{"compound": "4H-SiC(0001̄) with each top C singly capped by H, 3.1 H per nm² of which are replaced by Cl", "system": "surface unit cell of 0.98 nm²", "method": "r2SCAN+rVV10", "remark": "from a provisional projection; on the hexagonally stacked one of this polytype's two terraces", "average C-Si back-bond ICOHP before surface modification (bonds that stay intact, surface C that receives 1 added Cl) [eV]": -7.27, "post-modification mean ICOHP of surviving back bonds to Si at surface C bonded to 1 added Cl [eV]": -7.15}